Calculated properties

Q: What does DFT-r2SCAN give for SrCa2Cu3O6 (C2/m)?
A: The density is 5.170 g/cm³, the mean distance to the nearest neighbour is 2.065 Å, the lattice constant a is 8.544 Å, the lattice constant b is 5.459 Å, the lattice constant c is 6.338 Å and the β of the conventional cell is 99.13 °.

Task: estimate the DFT-r2SCAN result for Mg$_2$Ir$_2$Li$_3$Zn (C222, no. 21).
Answer: density 7.566 g/cm³, mean distance to the nearest neighbour 2.667 Å, lattice constant a 5.482 Å, lattice constant b 7.585 Å, lattice constant c 5.481 Å and mean distance from Zn to its 12 nearest neighbours 2.721 Å